Simulation summary

With MACE-MPA-0 (machine-learned potential), we obtain for monoclinic barium titanate(001) (C2/m, No. 12) (6.0 Å film) a surface energy of 0.81 J/m2. With r²SCAN+SOC, we obtain for tetragonal Sc$_{2}$RuBi(110) (P4/mmm, No. 123) (4.6 Å film) a surface energy of 1.13 J/m2. With r²SCAN, we obtain for hexagonal TaIrCo(10$\bar{1}$0) (P6$_{3}$/mmc, No. 194) (11.0 Å film) a surface energy of 2.70 J/m2. Calculations on tetragonal TaNi$_{2}$Al$_{3}$(110) (P4/mmm, No. 123) (4.0 Å film) with WC (remark: doubtful: it includes the strain energy of another functional's geometry) yield a surface energy of 2.10 J/m2. With PET-MAD-S 1.6 (machine-learned potential), we obtain for orthorhombic ordered AgCl$_{0.5}$Br$_{0.5}$(010) (Fmm2, No. 42) (5.9 Å film) a surface energy of 0.13 J/m2. Calculations on the (11-20) surface of Hf6CN2 (P-31m) (5.6 Å film) with HSE (remark: doubtful: it includes the strain energy of another functional's geometry) yield a surface energy of 2.65 J/m2. With MS-PBEl, we obtain for orthorhombic YbAu$_{3}$(001) (Pmmn, No. 59) (15.6 Å film) (remark: doubtful: it includes the strain energy of another functional's geometry) a surface energy of 0.85 J/m2. With rMS-RPBEl, we obtain for tetragonal ordered Hf$_{0.5}$Ti$_{1.5}$Mn(101) (P4/mmm, No. 123) (8.6 Å film) (remark: doubtful: it includes the strain energy of another functional's geometry) a surface energy of 1.83 J/m2. With GGA-PBEsol, we obtain for the (010) surface of Y6NiBr10 (P-1) (8.1 Å film) a surface energy of 0.11 J/m2. With HSE, we obtain for orthorhombic plutonium(010) (Fddd, No. 70) (6.9 Å film) (remark: doubtful: it includes the strain energy of another functional's geometry) a surface energy of 1.89 J/m2. With EAM (force field), we obtain for rhombohedral Co$_{4}$NiCu$_{2}$(11$\bar{2}$0) (R3m, No. 160) (6.1 Å film) a surface energy of 2.08 J/m2. With HSE, we obtain for monoclinic HgSn$_{3}$SbAs(001) (P2$_{1}$/m, No. 11) (8.9 Å film) (remark: doubtful: it includes the strain energy of another functional's geometry) a surface energy of 0.30 J/m2. Calculations on monoclinic pentamagnesium digallide(001) (C2/c, No. 15) (11.3 Å film) with r²SCAN (remark: doubtful: it includes the strain energy of another functional's geometry) yield a surface energy of 0.83 J/m2. Calculations on orthorhombic Hf$_{2}$ZrIrN(110) (Cmcm, No. 63) (9.3 Å film) with HSE (remark: doubtful: it includes the strain energy of another functional's geometry) yield a surface energy of 2.28 J/m2. Calculations on tetragonal Nb$_{2}$Fe(100) (I4/mmm, No. 139) (4.7 Å film) with r²SCAN+rVV10 (remark: doubtful: it includes the strain energy of another functional's geometry) yield a surface energy of 2.74 J/m2. With GGA-PBEsol, we obtain for rhombohedral molybdenum(III) oxide(10$\bar{1}$1) (R$\bar{3}$c, No. 167) (9.7 Å film) a surface energy of 2.38 J/m2.